Computed values

r2SCAN gives an O atom (bonded to 2 In and 2 Zn; 3.66 Å from the defect) at an O vacancy holding one H (charge -1; as H on metal; the missing O was bonded to 2 In and 1 Zn; nearest metals In at 1.4 Å, In at 2.4 Å, Zn at 2.6 Å, Ga at 3.1 Å and In at 3.7 Å) in amorphous InGaZnO4 with a low mass density of 4.75 g cm⁻³ (remark: not checked against measurements; a learned potential made the glass; metals trap two of the electrons, and in HSE06 such forms are almost never as stable as charge +1; without the cell's charged background, about 0.2 eV higher per unit of positive charge; with the core hole its sign may differ) an initial-state O 1s binding-energy shift (relative to its element's mean in the defect-free film) of 0.30 eV and an initial-state O 1s binding-energy shift (relative to the same atom without the defect) of -0.21 eV.